First-principles data

Within vdW-DF3-opt2, K3SbO4 [P-43n] is found to have an electron band mass of 0.47 m0.
Within optB88-vdW, CsNa2NbO4 [I-42m, tetragonal] is found to have an electron band mass of 0.61 m0.
Within PBEsol+D3(BJ), SnS2 [Fd-3m, cubic] (at 2 GPa) is found to have an electron band mass of 0.33 m0.
Within DFT-LDA, CF3I [Cmce] (at 0.5 GPa) is found to have an electron band mass of 6.72 m0.